Calculated properties

an N dangling bond (backed by two Ga and one Al) with added F near the interface of Si3N4 on the polar faces of Al0.25Ga0.75N, 1.1 Å into the Al0.25Ga0.75N from interface 2, the N face, (000-1), of Al0.25Ga0.75N against Si3N4 | hybrid DFT (HSE06) (remark: one site in one model; the site was built around H, so may be tight; a lower structure may be missing; a nearby site is lower; a lower state of another sort isn't counted; not checked against measurements) | F binding energy, E_F at the valence band top of Al0.25Ga0.75N, reference interstitial F 6.0 Å into Al0.25Ga0.75N, positive when bound 3.30 eV